r²SCAN+rVV10 gives the reaction Sc* + 3 F* + Sn(acac)2(g) → Sc vacancy + ScF2(acac)(g) + SnF(acac)(g) at a top Sc atom (originally bonded to 5 F) on ScF3(100) slab at its fivefold-coordinated site (1.62 nm^2 surface supercell) (remark: this method missed its lab check on which materials etch; the vacancy's form may be peculiar to r2SCAN+rVV10) an overall reaction energy per removed atom of 4.28 eV.

ωB97X-D3(BJ) predicts that gaseous TiCl4(PMe3)⁻ (doublet, anion of: tetrachloro(trimethylphosphine)titanium) has a Hirshfeld spin density on the trimethylphosphine ligand of 0.02.

r²SCAN predicts that the Σ9 (221)[1-10] symmetric tilt grain boundary in CsCl-type NiAl (pulled along its normal at 0 K with the lateral lattice held, 56-site bicrystal 4.0 Å across at its narrowest with boundaries 14 Å apart, 450 eV cutoff, strain counted from the clean bicrystal's length) (remark: a lower structure of the boundary may exist) has a distance between the Al-Ni neighbours that the load stretches most (at the highest stress) of 3.64 Å, a radius of the largest void, to the nearest nucleus (at the highest stress) of 2.3 Å and a largest lateral slip between neighbouring atoms (at the highest stress) of 0.5 Å.

r²SCAN-D4//ωB97X-D3(BJ) gives gaseous Zn(OH)2 (name: dihydroxozinc) (remark: not checked against measurements) a vertical ionisation energy (VIE) of 10.49 eV, an adiabatic ionization energy (AIE) of 10.30 eV, an EA_ad of 0.30 eV and an anion VDE of 1.50 eV.

PBEsol on rescaled r²SCAN geometries gives a free-standing 0.38 nm thick (100) film of metallic rhodium (Fm-3m, cubic) (conduction along [011] at 300 K, 2 atomic planes thick) (remark: not checked against measurements; functionals differ widely on its moments) a width-normalised ballistic conductance for a chemical potential shift of -0.2 eV of 12.6 G₀/nm, a width-normalised ballistic conductance for a chemical potential shift of -0.1 eV of 12.8 G₀/nm, a width-normalised ballistic conductance for a chemical potential shift of +0.1 eV of 11.4 G₀/nm and a width-normalised ballistic conductance for a chemical potential shift of +0.2 eV of 9.62 G₀/nm.

r²SCAN+rVV10 predicts that the Rh_2 cluster on Mo(110) with a 1/2 ML (2×1) O overlayer in threefold hollows (minimum-energy geometry found, adsorbate–surface reaction allowed) (remark: may include a change of the surface itself; it reacts with the surface, and a lower structure may well be missing) has a r_min(Rh-Rh) within the cluster of 2.79 Å, a distance to the nearest surface Mo atom of 2.38 Å, a sum of the Bader charges of the cluster atoms of -0.98 e, a μ_spin(cluster), Hirshfeld of 0.0 μB and an adhesion energy relative to the free cluster frozen in its supported geometry (positive = bound) of 7.97 eV.

B3LYP-D4/C-PCM predicts that the third intermediate in the aqueous cleavage of the Si-O bond of SiF2-O in the ring SiF2O(SiH2O)3 (a cluster model of SiO2) by HF2⁻ (3 further explicit waters, etchant at 1 mol/L, associative path; at this point: adduct) has a silicon–oxygen separation along the bond to the leaving group of 1.946 Å.

transition-state theory on rev-vdW-DF2//r²SCAN+rVV10 predicts that the reaction O-H* + Mo(cht)(CO)3 → O-Mo(CO)3(cht·H)* (Mo(cht)(CO)3 = tricarbonyl(cycloheptatriene)molybdenum) on amorphous SiO2 with 4.1 OH per nm² (1.45 nm² cell, gas at 10 Pa) (remark: this method missed its lab check on sticking probabilities; a lower path may exist; one patch of a glass that a learned potential made; the product can fall back, so it assumes a further step that takes 1 s; the slab has a lower form) has a log10 of the net rate per site in s⁻¹ at 150 °C, ignoring competing reactions of -3.4, a log10 of the net rate per site in s⁻¹ at 250 °C, ignoring competing reactions of -5.5, a log10 of the net rate per site in s⁻¹ at 350 °C, ignoring competing reactions of -6.8 and a log10 of the net rate per site in s⁻¹ at 450 °C, ignoring competing reactions of -7.8.

PBE0-D3(BJ)/SMD//B3LYP-D4 predicts that the breaking of the Ge-Si bond in a cluster model of SiGe, GeH(SiH3)F-SiH3, on reaction with HF2⁻ in the aqueous phase (3 additional explicit water molecules, 1 M etchant, associative pathway, not the lowest path found) (remark: this method missed its lab check; ωB97M-V's barriers for Ge and SiGe are far above those from measured etch rates) has a maximum Gibbs energy rise from the reactants or any minimum to a later transition state at 25 °C of 148.1 kJ/mol.

scalar-relativistic r²SCAN gives the yttrium–mercury neutral-atom pair in isolation (lowest-energy state found, separate α and β spatial orbitals) a number of spin-up minus spin-down electrons with the atoms 1.4 Å apart of 3, a number of spin-up minus spin-down electrons with the atoms 1.5 Å apart of 3, a number of spin-up minus spin-down electrons with the atoms 1.6 Å apart of 3, a number of spin-up minus spin-down electrons with the atoms 1.8 Å apart of 3, a number of spin-up minus spin-down electrons with the atoms 2 Å apart of 3 and a number of spin-up minus spin-down electrons with the atoms 2.2 Å apart of 3.

scalar-relativistic CCSD(T) gives the oxygen–gallium neutral-atom pair in isolation (lowest-energy state found, with respect to the isolated atoms) (remark: not checked against measurements) a pair potential V(r) at r = 0.45 Å of 671.1 eV, a pair potential V(r) at r = 0.5 Å of 482.9 eV, a pair potential V(r) at r = 0.6 Å of 266.5 eV, a pair potential V(r) at r = 0.7 Å of 156.9 eV, a pair potential V(r) at r = 0.8 Å of 94.95 eV and a pair potential V(r) at r = 0.9 Å of 56.19 eV.

r²SCAN gives a Zn atom (bonded to 5 O; 3.19 Å from the defect) at an O vacancy holding one H (charge -1; as H on metal; the missing O was bonded to 2 Ga and 1 Zn; nearest metals Ga at 1.9 Å, Zn at 2.5 Å, Ga at 2.9 Å, Ga at 3.1 Å and In at 3.6 Å) in amorphous InGaZnO4 (remark: not checked against measurements; a learned potential made the glass; metals trap two of the electrons, and in HSE06 such forms are almost never as stable as charge +1; includes a lasting rearrangement of the glass; without the cell's charged background, about 0.2 eV higher per unit of positive charge; with the core hole its sign may differ) an initial-state Zn 1s core-level shift (CLS) from the mean Zn binding energy in the defect-free film of -0.19 eV and a change in the atom's initial-state Zn 1s binding energy on introducing the defect of 0.16 eV.

ωB97M-V//ωB97X-D3(BJ) gives the dissociation of gaseous Sb(SH)2⁻ into Sb(SH) and SH⁻ (remark: not checked against measurements) a dissociation energy (T = 0 K) of 2.03 eV.

ωB97M(2)//PBE0-D3(BJ) gives the gas-phase reaction Pt(MeCp)(CH3)3 → Pt(MeCp)(CH3)2 + CH3 (remark: not checked against measurements) a ΔH_298K of reaction of 231.4 kJ/mol.

PBE0-D3(BJ)//ωB97X-D3(BJ) gives gaseous TiBr2 (name: titanium dibromide) (remark: the singlet is spin-contaminated, so the true gap is probably about twice this) a singlet–triplet splitting ΔEST (singlet minus triplet, no ZPE) of 0.42 eV.

B2GP-PLYP-D3(BJ)//ωB97X-D3(BJ) gives the gas-phase dissociative electron attachment e⁻ + MoH(CO)2 → MoH(CO)⁻ + CO (remark: not checked against measurements; a ground state's spin is unsure; spin-contaminated) a thermochemical threshold at 0 K of 1.18 eV.

LAK gives CaF2-type platinum dialuminide (r²SCAN geometry) an average Fermi velocity of 11.2 ×10⁵ m/s.

ωB97M-V/SMD//B3LYP-D4 predicts that Si–O bond cleavage in Si(OH)F2-OSiH3 (SiO2 cluster model) by two HF molecules in aqueous solution (with 3 extra water molecules treated explicitly, 1 mol L⁻¹ preassembled etchant, via an associative pathway) (remark: this method missed its lab check; a structure keeps a stray imaginary mode) has a free energy of adduct intermediate IM3 with respect to the isolated reactants at 25 °C of 11.9 kJ/mol.

HSE06 on r²SCAN geometries gives a Zn atom (bonded to 4 O; 3.46 Å from the defect) at an O vacancy holding two H (charge 0; as two H on metals; the missing O was bonded to 1 In, 1 Ga and 1 Zn; nearest metals Ga at 2.2 Å, Zn at 2.2 Å, In at 2.3 Å, Zn at 3.3 Å and Zn at 3.5 Å) in a-In–Ga–Zn–O with cation ratio In:Ga:Zn = 1:3:6 (remark: such values missed their lab check; a learned potential made the glass) a ⁶⁷Zn quadrupole coupling C_Q (eQV_zz/h) of -19.4 MHz.

r²SCAN predicts that a complex of a vacancy on the Si sublattice and B substituting for Si in 4H-carborundum (both defect sites at hexagonal (h) Si positions, net magnetization 3 μB in charge state -2 and 2 μB in charge state -3, with charge state -3 in a metastable structure) (remark: the spin is unsure; the pair isn't bound at some charges; this method missed its lab check) has a (-2/-3) CTL above the VBM of 2.35 eV and a (-2/-3) CTL below the CBM of 0.26 eV.

r²SCAN predicts that interstitial N at the coincidence interface of B20 CoSi(001) with Ta-terminated WC-type TaN(0001) (energetically preferred interstitial site, solute coverage of one atom per 1.54 nm², surface unit cells matched 8:21, relative rotation 0°, -0.5% and -1.5% strain on TaN) (remark: not checked against measurements; an idealized interface, with no sites tried inside the TaN; the host has moments that may be an artifact; the interface was relaxed in a higher electronic state) has a ΔE for moving the solute from an interstitial site in bulk CoSi to the segregation site (negative = downhill) of -3.88 eV.

r²SCAN+rVV10 on rescaled rev-vdW-DF2 geometries gives near-surface O out-diffusion in Cu(100) (absorbed O (up to 2.15 Å deep) to adsorbed, each in its lowest-energy site, 1.7 atoms/nm²) an overall energy barrier without zero-point correction of 0.04 eV.

r²SCAN+rVV10 with PBEsol's Born charges and ε∞ gives rutile TiO2 ((101) film at +2% biaxial strain, space group P1, the ideal rutile cell's axes, single domain at 0 K and fixed strain) (remark: this method missed its lab check; its symmetry isn't settled; r2SCAN+rVV10 missed a lab check of how strain shifts anatase's soft mode; undoped rutile TiO2 comes out much too soft) an induced out-of-plane polarisation at a field of 1 MV/cm, in the softer sense of 30.34 μC/cm² and a stored energy density at an out-of-plane field of 1 MV/cm in the softer direction of 15.82 J/cm³.

HSE06-D3(BJ)//r²SCAN+rVV10 predicts that the reaction Ba* + 2 F* + 2 Hacac(g) → Ba vacancy + Ba(acac)2(g) + 2 HF(g) at a top Ba atom (originally bonded to 7 F) on BaF2 surface with (111) orientation (1.48 nm^2 surface supercell) (remark: r2SCAN+rVV10 missed its lab check on which materials etch) has an overall reaction energy per removed atom of 5.30 eV.

RPBE//r²SCAN+rVV10 gives the etch step (*Si)3SiBr + Br2(g) → (*Si)2SiBr2 + *SiBr (Br2 breaking the Si-Si back bond) on H-terminated Si(111) (one H per surface Si atom) (supercell cross-section 1.15 nm²) (remark: r2SCAN+rVV10 missed its lab check on barriers; a lower path may exist) a reaction barrier measured from the adsorbed initial state of 1.78 eV, a relative TS energy (separated reactants = 0) of 1.86 eV, an Ea,rev (from an intermediate) of 0.15 eV and an effective barrier (largest energy rise from an earlier to a later state along the pathway) of 1.94 eV.

r²SCAN-D4//ωB97X-D3(BJ) gives gaseous Pt(cod) (name: (1,5-cyclooctadiene)platinum) (remark: not checked against measurements) a vertical ionisation energy (VIE) of 7.47 eV, an adiabatic ionization energy (AIE) of 5.85 eV, an EA (vertical) of 0.73 eV, an EA_ad of 0.79 eV and an anion VDE of 0.79 eV.

transition-state theory on rev-vdW-DF2//r²SCAN+rVV10 (no better than guessing on published processes) gives the initial uptake of bis(cyclopentadienyl)ruthenium after the inhibitor acetic acid (100 Pa; a full layer wherever it stays) on bare Cu(111) vs. methylated a-SiO2 as a SiOCH model (2.8 nm⁻² Si-CH3, 1.4 nm⁻² OH) (precursor pressure of 10 Pa) (remark: this method missed its lab check on sticking probabilities; first steps on ideal surfaces, not a film's selectivity; one patch of a glass that a learned potential made; the slab may have a lower form; this approach missed its lab check on selectivity; uptake on Cu(111) may be too low) a log10 of the ratio of the uptake rate on Cu(111) to that on SiOCH at 350 °C of 13.3.

HSE06 on r²SCAN geometries gives a Ga atom (bonded to 4 O; 3.21 Å from the defect) at interstitial H (charge -1; as a hydroxyl; nearest metals Ga at 2.5 Å, In at 2.5 Å, Ga at 2.6 Å, Ga at 3.0 Å and Ga at 3.0 Å) in amorphous In-Ga-Zn oxide (In:Ga:Zn = 2:3:1) (remark: such values missed their lab check; a learned potential made the glass; it may ionize in a larger cell; metals trap two of the electrons, and in HSE06 such forms are almost never as stable as charge +1) a ⁷¹Ga quadrupole coupling constant (C_Q) of 10.3 MHz.

RPBE gives the asymmetric 52.2° grain boundary (5 -11 3)/(-5 -9 7) (Σ31) in fcc Ir (remark: not checked against measurements) a grain boundary energy per unit area of 1.45 J m⁻².

transition-state theory on r²SCAN+rVV10 gives the reaction [C6H17N2Si]* + Hf(OtBu)4 → OtBu* + [C6H17N2Si]Hf(OtBu)3* (Hf(OtBu)4 = tetrakis(tert-butoxo)hafnium) at a full inhibitor layer of bis(dimethylamino)dimethylsilane (bound by SiMe2(NMe2)2 → SiC6H17N2* + ½ H2; 1.9 per nm²) on pristine Ru(0001) (lateral cell area 1.57 nm², under 10 Pa of gas) (remark: not checked against measurements; a structure isn't fully relaxed; from a constrained structure, not a true saddle; the final products' energy is unknown; with estimated vibrations) a log10 of the net rate per site in s⁻¹ at 150 °C, ignoring competing reactions of -41.6, a log10 of the net rate per site in s⁻¹ at 250 °C, ignoring competing reactions of -34.7 and a log10 of the net rate per site in s⁻¹ at 350 °C, ignoring competing reactions of -30.0.

transition-state theory on HSE06-D3(BJ)//r²SCAN+rVV10 predicts that the reaction Si-H* + aniline → Si-NHPh* + H2 on Si-H/NH-terminated β-Si3N4(0001) (6.0 and 6.0 nm⁻², respectively) (lateral cell area 1.50 nm², under 10 Pa of gas) (remark: r2SCAN+rVV10 missed its lab check on sticking probabilities) has an Arrhenius Ea of the reaction from the adsorbed state at 250 °C of 2.25 eV, a log10 of the forward rate constant from the adsorbed state (s⁻¹) at 250 °C of -9.5, a log kb (base 10, backward reaction, s⁻¹) at 250 °C of -12.4 and a log10 of the reaction probability per impingement at T = 250 °C of -20.2.

HSE06 on r²SCAN+rVV10 geometries predicts that a free-standing HfO2 slab (parent phase: polar orthorhombic Pca21, orientation: (010), cation layers: 6) (polar axis along [001], (2×1) surface cell, no adsorbates) (remark: not checked against measurements; the k-mesh can miss a band edge) has a surface ionization potential on the side where the vacuum level lies higher of 8.89 eV, a surface ionization potential on the side where the vacuum level lies lower of 8.86 eV, an EA (higher-vacuum-level surface) of 3.46 eV, an E_vac − E_CBM on the side where the vacuum level is lower of 3.43 eV and a computed band gap (counting any surface states) of 5.4 eV.